{"compound": "a-Hf0.7Sr0.3O1.7", "method": "r2SCAN+rVV10", "remark": "a learned potential made the glass", "average Born effective charge of Hf [e]": 4.70, "average Born effective charge of O [e]": -2.39, "average Born effective charge of Sr [e]": 2.57}